Calculated properties

formula	space group	case	method	remark	result
La2IrIn8	Cmmm	-	r²SCAN+SOC	-	density of states within about 0.4 eV of the Fermi level 0.387 states/eV per atom
Fe16Al11ZnGe4	I4mm	-	PBEsol	-	density of states within about 0.4 eV of the Fermi level 1.026 states/eV per atom; spin polarisation near the Fermi level -44.92 %; largest spin moment on one atom 0.908 μB
Ti<sub>6</sub>AuGa<sub>5</sub> intermetallic	Immm	W at the Ti position (next to 2 Au, 6 Ga and 4 Ti), on 1 of 18 sublattice sites	r2SCAN	-	density of states within about 0.4 eV of the Fermi level 0.710 states/eV per atom
WAl<sub>5</sub> intermetallic	P6<sub>3</sub>22	-	r2SCAN	-	density of states within about 0.4 eV of the Fermi level 0.163 states/eV per atom
Ba<sub>3</sub>SrAu<sub>8</sub>Al<sub>4</sub>Sn<sub>4</sub>	I4mm	-	r2SCAN	doubtful	density of states within about 0.4 eV of the Fermi level 0.425 states/eV per atom
barium silver oxide Ba<sub>4</sub>Ag<sub>2</sub>O	P2<sub>1</sub>/m	-	r²SCAN+rVV10	-	density of states within about 0.4 eV of the Fermi level 0.696 states/eV per atom
Sc2Mn2CSi2	I4/mmm	-	PBEsol	-	density of states within about 0.4 eV of the Fermi level 0.798 states/eV per atom; spin polarisation near the Fermi level -2.67 %; largest spin moment on one atom 0.500 μB
tantalum selenide Ta<sub>2</sub>Se	P4/nmm	Sb at the Ta position (13-fold site), with 6.25% antimony	vdW-DF-cx	doubtful: the average over energy may be far from the value at the Fermi level itself, and can even change the other way	density of states within about 0.4 eV of the Fermi level 0.449 states/eV per atom